Computed values

Calculations on a (112) slab of CuPd2Zr [#139] with r2SCAN yield a work function of 4.4 eV.

With r2SCAN, we obtain for a (0001) slab of BiLiGe3Te5 [#160] (remark: may be polar) a surface energy σ of 0.4 J/m2.

With r2SCAN, we obtain for a (100) slab of VNbO5 [#62] a surface energy σ of 0.5 J/m2.

Calculations on CdMg2Se3 [#36] with r2SCAN yield a D_calc of 4.06 g/cm³, an E_compound − E_competing phases of 1 meV atom⁻¹ and a cohesion energy of 3.25 eV per atom.

Calculations on a (121) slab of orthorhombic inverse perovskite Ca3GeO [#62] with r2SCAN yield a surface energy σ of 0.8 J/m2.

Calculations on a (110) slab of HfGe [#71] with r2SCAN yield a work function of 4.8 eV.

With r2SCAN, we obtain for Cd2MgTe3 [#9] a shear elastic modulus of 14 GPa and a modulus of elasticity in tension of 37 GPa.

Calculations on Ca7Sb3O2 [I4/mmm] with r2SCAN+rVV10 yield a net magnetization of 0.0 μ_B/atom.

With the study of a defect in HSE06 (with r2SCAN's lattice and size correction), we obtain for Cr on Ta's site in BaTa2O6 [P-31m] an EC − ED (HSE06) of 4.91 eV, an acceptor transition level of the defect above the valence band maximum (HSE06) of 1.66 eV and a HSE06 depth of the defect's deepest level from the nearer band edge of 2.55 eV.

Calculations on wurtz-stannite CdAg2GeS4 with r2SCANh yield an average volume per atom of 23 Å³ per atom.

As measured, CaF2 (Fm-3m) has a band gap of 12.0 eV (fluorite). With G0W0@r2SCAN, we obtain for CaF2 [#225] a calculated G₀W₀ gap of 11.63 eV.

With r2SCAN+rVV10, we obtain for Ho2CF2 [P-3m1] (remark: 4f moments left out) a net magnetization of 0.0 μ_B/atom.

Calculations on Dy3SnSe2 [P-3m1] with r2SCAN+rVV10 yield a K0 of 72 GPa.

With r2SCAN, we obtain for PtFe8Nb3 [#160] a formation energy of -0.1 eV per atom.

With r2SCAN, we obtain for FeNiS4 [#14] a formation energy of -0.5 eV per atom.

Calculations on Cu16BiB15Se32 [#82] with r2SCANh yield a D_calc of 5.81 g/cm³ and an E_compound − E_competing phases of 47 meV atom⁻¹.